Q: What does transition-state theory on optB88-vdW//r²SCAN+rVV10 give for the reaction SiMe2Cl2 → SiC2H6Cl* + Cl* (SiMe2Cl2 = dichlorodimethylsilane) on amorphous Si3N4, surface groups: 4.3 NH2/nm² + 4.3 NH/nm² (in-plane cell area 1.16 nm², pressure of the gas 10 Pa) (remark: r2SCAN+rVV10 missed its lab check on sticking probabilities; its edge-sharing tetrahedra may be unusually reactive; one patch of a glass that a learned potential made; the product can fall back, so it assumes a further step that takes 1 s; the slab has a lower form; with estimated vibrations)?
A: The log10 of the site-normalised net rate (s⁻¹) at 150 °C, parallel reactions not considered is -3.4, the log10 of the site-normalised net rate (s⁻¹) at 250 °C, parallel reactions not considered is -5.2, the log10 of the site-normalised net rate (s⁻¹) at 350 °C, parallel reactions not considered is -6.6 and the log10 of the site-normalised net rate (s⁻¹) at 450 °C, parallel reactions not considered is -7.6.

Q: What does transition-state theory on HSE06-D3(BJ)//r²SCAN+rVV10 give for the reaction OH* + BuPO3H2 → O2P(OH)Bu* + H2O (BuPO3H2 = butylphosphonic acid) on amorphous HfO2 with 6.7 OH per nm² (1.19 nm² cell, gas at 10 Pa) (remark: r2SCAN+rVV10 missed its lab check on sticking probabilities; a higher saddle may lie on the way; a lower path may exist; one patch of a glass that a learned potential made; with estimated vibrations)?
A: The log10 of the site-normalised net rate (s⁻¹) at 150 °C, parallel reactions not considered is 4.3, the log10 of the site-normalised net rate (s⁻¹) at 250 °C, parallel reactions not considered is 4.3, the log10 of the site-normalised net rate (s⁻¹) at 350 °C, parallel reactions not considered is 4.3 and the log10 of the site-normalised net rate (s⁻¹) at 450 °C, parallel reactions not considered is 4.2.

Q: What does transition-state theory on optB88-vdW//r²SCAN+rVV10 give for the reaction [C2H3O2]* + MoCl5 → Cl* + [C2H3O2]MoCl4 at a full inhibitor layer of acetic acid (bound by AcOH + OH* → C2H3O2* + H2O; 3.4 per nm²), less one molecule per cell, on amorphous SiO2 with 4.1 OH/nm² (in-plane cell area 1.45 nm², pressure of the gas 10 Pa) (remark: not checked against measurements; an unconfirmed saddle; one patch of a glass that a learned potential made; the slab has a lower form; with estimated vibrations)?
A: The log10 of the site-normalised net rate (s⁻¹) at 250 °C, parallel reactions not considered is -4.6, the log10 of the site-normalised net rate (s⁻¹) at 400 °C, parallel reactions not considered is -3.7 and the log10 of the site-normalised net rate (s⁻¹) at 550 °C, parallel reactions not considered is -3.2.

Q: What does transition-state theory on optB88-vdW//r²SCAN+rVV10 give for the reaction HfCp(NMe2)3 → Hf(C5H5)(NMe2)2* + NMe2* (HfCp(NMe2)3 = (cyclopentadienyl)tris(dimethylamido)hafnium) at a full inhibitor layer of methanethiol (bound by MeSH → CH3S* + ½ H2; 6.1 per nm²), less one molecule per cell, on Cu (111), bare (in-plane cell area 1.48 nm², pressure of the gas 10 Pa) (remark: not checked against measurements; an unconfirmed saddle; the inhibitors move aside, over an unknown barrier; the product can fall back, so it assumes a further step that takes 1 s; with estimated vibrations)?
A: The log10 of the site-normalised net rate (s⁻¹) at 150 °C, parallel reactions not considered is -17.5, the log10 of the site-normalised net rate (s⁻¹) at 250 °C, parallel reactions not considered is -17.5 and the log10 of the site-normalised net rate (s⁻¹) at 350 °C, parallel reactions not considered is -17.4.

Task: estimate the transition-state theory on r²SCAN+rVV10 result for the reaction Hf(NMe2)4 → Hf(NMe2)3* + NMe2* (Hf(NMe2)4 = tetrakis(dimethylamido)hafnium) at a full inhibitor layer of ethanethiol (bound by EtSH → C2H5S* + ½ H2; 6.1 per nm²) on W (110), bare (in-plane cell area 1.48 nm², pressure of the gas 10 Pa) (remark: not checked against measurements; from a constrained structure, not a true saddle; the final products' energy is unknown; the inhibitors move aside, over an unknown barrier; with estimated vibrations).
Answer: log10 of the site-normalised net rate (s⁻¹) at 150 °C, parallel reactions not considered -44.7, log10 of the site-normalised net rate (s⁻¹) at 250 °C, parallel reactions not considered -37.5 and log10 of the site-normalised net rate (s⁻¹) at 350 °C, parallel reactions not considered -32.6

Q: What does transition-state theory on rev-vdW-DF2//r²SCAN+rVV10 give for the reaction Hf(NEtMe)4 → Hf(NEtMe)3* + NEtMe* (Hf(NEtMe)4 = tetrakis(ethylmethylamido)hafnium) at a full inhibitor layer of (dimethylamino)trimethylsilane (bound by SiMe3(NMe2) → SiC5H14N* + ½ H2; 1.9 per nm²) on Ru (0001), bare (in-plane cell area 1.57 nm², pressure of the gas 10 Pa) (remark: not checked against measurements; from a constrained structure, not a true saddle; the inhibitors move aside, over an unknown barrier; the product can fall back, so it assumes a further step that takes 1 s; with estimated vibrations)?
A: The log10 of the site-normalised net rate (s⁻¹) at 150 °C, parallel reactions not considered is -32.2, the log10 of the site-normalised net rate (s⁻¹) at 250 °C, parallel reactions not considered is -29.9 and the log10 of the site-normalised net rate (s⁻¹) at 350 °C, parallel reactions not considered is -28.4.

Q: What does transition-state theory on optB88-vdW//r²SCAN+rVV10 give for the reaction nPrCOOH → C4H7O2* + H* (nPrCOOH = butanoic acid) on amorphous Al2O3 with 7.2 OH/nm² (in-plane cell area 1.11 nm², pressure of the gas 10 Pa) (remark: r2SCAN+rVV10 missed its lab check on sticking probabilities; one patch of a glass that a learned potential made; other bonds change too; the product can fall back, so it assumes a further step that takes 1 s; the slab has a lower form)?
A: The log10 of the site-normalised net rate (s⁻¹) at 150 °C, parallel reactions not considered is 0.7, the log10 of the site-normalised net rate (s⁻¹) at 250 °C, parallel reactions not considered is 0.3, the log10 of the site-normalised net rate (s⁻¹) at 350 °C, parallel reactions not considered is -1.8 and the log10 of the site-normalised net rate (s⁻¹) at 450 °C, parallel reactions not considered is -3.6.

Q: What does transition-state theory on optB88-vdW//r²SCAN+rVV10 give for the reaction MoO2Cl2 → MoO2Cl* + Cl* at a full inhibitor layer of diethyl sulfide (bound by Et2S → C2H5S* + C2H5*; 2.6 per nm²) on bare Mo(110) (1.54 nm² cell, gas at 10 Pa) (remark: not checked against measurements; the inhibitors move aside, over an unknown barrier; the product can fall back, so it assumes a further step that takes 1 s; with estimated vibrations)?
A: The log10 of the site-normalised net rate (s⁻¹) at 250 °C, parallel reactions not considered is -6.2, the log10 of the site-normalised net rate (s⁻¹) at 400 °C, parallel reactions not considered is -4.8 and the log10 of the site-normalised net rate (s⁻¹) at 550 °C, parallel reactions not considered is -4.0.

Task: estimate the transition-state theory on r²SCAN+rVV10 result for the reaction CH3S* → CH3* + S* at a full inhibitor layer of methanethiol (bound by MeSH → CH3S* + ½ H2; 6.2 per nm²) on clean (100)-oriented TiN surface (surface cell area 1.78 nm²) (remark: this method missed its lab check on layers' densities and losses; the product can fall back, so it assumes a further step that takes 1 s; the products may lie far above their lowest places).
Answer: log10 of the site-normalised net rate (s⁻¹) at 150 °C, parallel reactions not considered -11.0, log10 of the site-normalised net rate (s⁻¹) at 250 °C, parallel reactions not considered -8.9, log10 of the site-normalised net rate (s⁻¹) at 350 °C, parallel reactions not considered -7.5 and log10 of the site-normalised net rate (s⁻¹) at 450 °C, parallel reactions not considered -6.5